Simulation summary

According to rev-vdW-DF2, NH$_{3}$ on clean Pt(111) (molecular adsorption, coverage 0.94 nm⁻²) has a shortest N-Pt bond length between adsorbate and surface of 2.12 Å.